Simulation summary

1. amorphous form of InGaZnO4, In atom (bonded to 5 O; 3.13 Å from the defect) at interstitial H (charge -1; as H on metal; nearest metals Ga at 1.8 Å, In at 1.9 Å, Ga at 2.7 Å, Zn at 3.0 Å and In at 3.1 Å): HSE06 on r²SCAN geometries (remark: such values missed their lab check, which had only other elements; a learned potential made the glass; usually not the lowest form at this charge) ¹¹⁵In NQCC (C_Q) -200 MHz